[HSE06 hybrid DFT] Zn2SSe [Pmm2], P replacing S (site 1 of 3), 1-in-6 replacement (remark: doubtful: it includes the strain energy of another functional's geometry): substitutional energy = 2.85 eV
[DFT (PBEsol)] GeSi2 [P6_3/mmc], Sb replacing Ge, 1-in-12 replacement: substitutional energy = 0.88 eV
[DFT (PBEsol)] A15 trimolybdenum silicide, Ni replacing Si, 1-in-8 replacement: substitutional energy = 1.20 eV
[HSE06 hybrid DFT] Rh2Al5 [P6_3/mmc], Pd replacing Al (next to 8 Al and 4 Rh), 1-in-20 replacement: substitutional energy = 0.01 eV